Calculated properties

Compound  Symmetry  System  Method  Result
WP  P-6m2  -  DFT-PBE  lattice constant a 3.244 Å; lattice constant c 3.215 Å
copper(I) oxide  Cmme, No. 67  +2.4% biaxial strain in the (110) plane  DFT-PBE  lattice constant a 5.840 Å; lattice constant b 6.239 Å; lattice constant c 4.412 Å